Computed values

We ran r²SCAN+rVV10 on rescaled rev-vdW-DF2 geometries on subsurface interstitial H under the Si/Ti-terminated Ti5Si3(0001) surface (the most weakly bound atom of an adsorbed layer of 10.4 H atoms/nm² (5 per cell), with the others left on the surface, most stable site 2.15 to 4.3 Å deep) (remark: the same calculation in rev-vdW-DF2 missed its lab check on pure metals; the slab may have a lower magnetic state) and found that its energy with respect to surface-adsorbed H is -0.47 eV.
We ran RPBE on r²SCAN geometries on Sb diffusion by exchange with a vacancy in cubic HfN [Fm$\bar{3}$m] (substituting for Hf, as a complex with a vacant Hf site) (remark: the same calculation in r2SCAN missed its lab check) and found that its activation energy of diffusion at a fixed vacancy concentration is 3.80 eV.